First-principles data

| crystal | symmetry | system | theory | remark | ΔE_f [eV] |
|---|---|---|---|---|---|
| galena (PbS) | Fm-3m | neutral Pb vacancy, 32-atom cell, S-rich | GGA-PBE | doubtful | 1.1 |
| SnSiGe2 | R3m | neutral Si-on-Ge antisite (next to 3 Si and 1 Sn), 28-atom cell, from the pure elements | GGA-PBEsol | - | 0.1 |
| AgAlTe2 | R-3m, #166 | Te_Ag× center, 28-atom cell, from the pure elements | PET-OMat-S (machine-learned potential) | - | 0.7 |
| Ga5AlN3P3 | P3m1, #156 | Vac_Ga× center (site 3 of 5), 48-atom cell, from the pure elements | GGA-PBEsol | doubtful | 3.2 |
| ScBiO2Te | Fmm2, #42 | Bi_Te× center, under -2% of biaxial strain in the (110) plane (on the ordered crystal's own axes), 25-atom cell, from the pure elements | GGA-PBEsol | - | 1.6 |
| ScCuS2 | P3m1 | neutral Sc vacancy, 36-atom cell, from the pure elements | MACE-MPA-0 (machine-learned potential) | - | 5.1 |
| Mg2CdZnO4 | P3m1, #156 | Vac_Mg× center (site 2 of 2), 32-atom cell, from the pure elements | PET-OMat-S (machine-learned potential) | - | 8.1 |
| wurtzite LiBr | P63mc, #186 | Vac_Li× center, 36-atom cell, Li-rich | PET-OMat-S (machine-learned potential) | - | 3.3 |
| TaW3Se8 | Pmm2 | neutral Se vacancy (site 3 of 4), 24-atom cell, from the pure elements | GGA-PBEsol | doubtful: it includes the strain energy of another functional's geometry | 2.6 |
| HfW2Ti5C8 | C2/m, #12 | Vac_W× center, 32-atom cell, from the pure elements | PET-OMat-S (machine-learned potential) | - | 3.9 |
| Sc3AlO6 | R3, #146 | Vac_O× center (site 2 of 2), 40-atom cell, from the pure elements | LDA | doubtful: it includes the strain energy of another functional's geometry | 7.2 |
| Ba2TiSnO6 | Amm2, #38 | Sn_Ti× center, 40-atom cell, from the pure elements | GGA-PBEsol | - | 4.6 |